Computed values

Calculations on InGa₂AlO₆ (R3, No. 146) (shear strain of +1.12% between the [0001] and [112̄0] directions) with r²SCAN (remark: doubtful) yield an orientationally averaged effective hole mass (harmonic average) of 2.228 m0.

Calculations on PbSiCSe (R3m, No. 160) (under an applied pressure of 2 GPa) with PBE (remark: doubtful) yield an orientationally averaged effective hole mass (harmonic average) of 0.576 m0.

With PBE, we obtain for GeSiN₂O (Cc, No. 9) (+1.5% isotropic strain within the (001) plane) an orientationally averaged effective hole mass (harmonic average) of 3.323 m0 and a half-trace of the in-plane stress tensor (compression negative) of 3.813 GPa.

With PBE, we obtain for MgZn₃Cd₂O₆ (Cm, No. 8) (+2% biaxial strain in (100), no Poisson relaxation) an orientationally averaged effective hole mass (harmonic average) of 0.389 m0 and a half-trace of the in-plane stress tensor (compression negative) of 4.459 GPa.